revPBE predicts that C14 Laves phase NbFe2 [P63/mmc] has a spin moment of Nb of 0.14 μB and a spin moment of Fe of 1.77 μB.
DFT-LDA predicts that C14 NbMn<sub>2</sub> has a spin moment of Nb of 0.00 μB and a spin moment of Mn of 0.00 μB.
r²SCAN-L predicts that lacunar spinel GaNb<sub>4</sub>S<sub>8</sub> has a spin moment of Nb of 0.08 μB.
revTPSS predicts that NbCo<sub>3</sub> [P6<sub>3</sub>mc] has a spin moment of Nb of 0.26 μB and a spin moment of Co of 1.46 μB.
r²SCAN+D3 predicts that cubic Laves phase NbCr<sub>2</sub> has a spin moment of Nb of 0.00 μB and a spin moment of Cr of 0.00 μB.
BEEF-vdW gives cubic Laves phase NbCo<sub>2</sub> a spin moment of Nb of 0.05 μB and a spin moment of Co of 0.41 μB.